Computed values

crystal & space group & case & functional & remark & result \\
\hline
iron-doped ZrO$_{2}$, monoclinic P21/c polymorph, 6.25% cation-site substitution, 1.56% of O sites vacant as compensation & - & stress-free, Zr$_{30}$Fe$_{2}$O$_{63}$ SQS supercell, one configuration & r²SCAN+rVV10 & - & density (ρ) 5.736 g/cm³; effective IR-active phonon frequency 344 cm⁻¹ \\
an isolated pair of neutral Mg and Fe atoms & - & lowest electronic state found, relative to the separate atoms & scalar-relativistic MP2 & not checked against measurements; less sure, as one determinant describes the pair poorly & pair potential V(r) at r = 1.2 Å 23.10 eV \\
bare W(110) & - & reaction Mo(C6H6)2 → C12H11Mo* + H* (by C-H scission) at a full inhibitor layer of aniline (bound by aniline → C6H6N* + ½ H2; 2.0 per nm²), 1.48 nm² cell, gas at 10 Pa & transition-state theory on r²SCAN+rVV10 & not checked against measurements; a spectator ligand has slipped on or left its metal; a structure isn't fully relaxed; an unconfirmed saddle; assumes that the H is carried off; other bonds change too; with estimated vibrations & log₁₀ of the net reaction rate per surface site (s⁻¹) at 150 °C, side reactions ignored -1.5; log₁₀ of the net reaction rate per surface site (s⁻¹) at 250 °C, side reactions ignored -1.4; log₁₀ of the net reaction rate per surface site (s⁻¹) at 350 °C, side reactions ignored -1.2 \\
a free-standing (001) film of 8 cation layers cut from polar orthorhombic (Pca21) Hf0.5Zr0.5O2 & - & polar axis c, Hf and Zr in alternate planes, in-plane lattice relaxed, with areas as cut, bare, faces named by its polarization as cut & HSE06 on r²SCAN+rVV10 geometries & not checked against measurements; the film left that phase as it relaxed, and what it became depends on the search & surface excess energy per unit area relative to the parent crystal, averaged over both sides 0.841 J/m2; ΔE vs. bulk monoclinic (P21/c) 240.6 meV per cation; vacuum level difference between the polar faces (positive minus negative) 0.01 eV \\
amorphous indium gallium zinc oxide with an atomic ratio of In:Ga:Zn = 2:1:1 & - & O atom (bonded to 3 In; 3.95 Å from the defect) at an O vacancy (charge 0; the missing O was bonded to 3 In and 1 Zn; nearest metals In at 1.8 Å, In at 2.0 Å, Zn at 2.1 Å, In at 2.6 Å and Ga at 3.3 Å) & DFT (r2SCAN) & such values missed their lab check; a learned potential made the glass & NQCC C_Q for ¹⁷O 4.45 MHz; asymmetry parameter of the nuclear quadrupole interaction 0.25 \\
the gas-phase reaction Rh(thd)(CO)2 → Rh(thd)(CO) + CO & - & thd: 2,2,6,6-tetramethyl-3,5-heptanedionato & a collision-limit estimate on ωB97M(2)//PBE0-D3(BJ) & not checked against measurements & common logarithm of an upper bound on the high-pressure-limit rate constant in s⁻¹ at 200 °C -6.3; common logarithm of an upper bound on the high-pressure-limit rate constant in s⁻¹ at 300 °C -2.0; common logarithm of an upper bound on the high-pressure-limit rate constant in s⁻¹ at 400 °C 1.1 \\
α-quartz SiO$_{2}$ & P3$_{2}$21, no. 154 & N incorporated on the O sublattice neighboring F in an interstitial position (N$_{O}$–F$_{i}$), charge +1, spin 1/2, about C1 symmetry, nucleus: Si with 3 O at 1.58 Å and 1 N at 1.84 Å, 1.84 Å from the atom with the most spin & hybrid DFT (HSE06) & - & ∫(ρ↑ − ρ↓) dV over the atom's Voronoi cell -0.006 electrons; net s-electron spin within the atom's projector augmented-wave sphere -0.003 electrons; integrated p spin density inside the atomic PAW sphere -0.007 electrons; atomic d spin population ρ$_{d}$ (PAW sphere) -0.001 electrons \\
Pt in place of one Si atom in the top plane of the Si/Ti-terminated C54-TiSi2(131) surface & - & a < b < c setting & rev-vdW-DF2 & - & perpendicular height of platinum measured from the outermost atoms of the clean surface 0.28 Å; Δr(Pt) relative to the lattice site 0.28 Å; nearest Pt–Si separation 2.55 Å; nearest Pt–Ti separation 2.60 Å; partial charge on Pt from Bader analysis -1.15 e; maximum host-atom displacement Δr$_{max}$ 0.19 Å \\
the gas-phase ion-pair formation e⁻ + C5Me5H → C5Me5⁺ + H⁻ + e⁻ & - & parent molecule: pentamethylcyclopentadiene & ωB97M-V//ωB97X-D3(BJ) & not checked against measurements & thermodynamic threshold (T = 0 K) 9.36 eV \\
AlHF on the (111) surface of rhodium & - & - & rev-vdW-DF2 & this method missed its lab check; a bond is so stretched that an adsorbate may be little more than its pieces & formation energy using bulk aluminum and the gas-phase HF molecule as references -3.56 eV \\
gaseous GeMe2 & - & name: dimethylgermanium & CCSD(T)//ωB97X-D3(BJ) & not checked against measurements & vertical detachment energy of the anion 0.58 eV \\
zircon-type HfSiO$_{4}$ & - & Si vacancy (V$_{Si}$), M$_{tot}$ = 2 μ_B at q = -2, M$_{tot}$ = 1 μ_B at q = -3 & DFT (r2SCAN) & one charge is never the lowest (negative U); the spin is unsure; such values missed their lab check & E(q = -2, R$_{eq}$ of q = -3) − E(q = -2, R$_{eq}$ of q = -2) 1.04 eV; Huang–Rhys S of the final charge state -2 after a vertical transition at the geometry of charge state -3 37; effective phonon energy ħΩ in charge state -2, along the -2/-3 configuration coordinate 22 meV; E(q = -3, R$_{eq}$ of q = -2) − E(q = -3, R$_{eq}$ of q = -3) 1.09 eV; Huang–Rhys S of the final charge state -3 after a vertical transition at the geometry of charge state -2 39; effective phonon energy ħΩ in charge state -3, along the -2/-3 configuration coordinate 22 meV \\